Calculated properties

binary-encounter-Bethe (BEB) theory on G0W0 levels//ωB97X-D3(BJ) gives gaseous La(SH)3 (name: tris(sulfanyl)lanthanum) (remark: not checked against measurements) an electron-impact total ionization cross section (TICS) at 10 eV of 0.227 Å², an electron-impact total ionization cross section (TICS) at 12 eV of 2.41 Å², an electron-impact total ionization cross section (TICS) at 15 eV of 5.76 Å², an electron-impact total ionization cross section (TICS) at 20 eV of 10.4 Å², an electron-impact total ionization cross section (TICS) at 30 eV of 15.8 Å² and an electron-impact total ionization cross section (TICS) at 50 eV of 19.2 Å².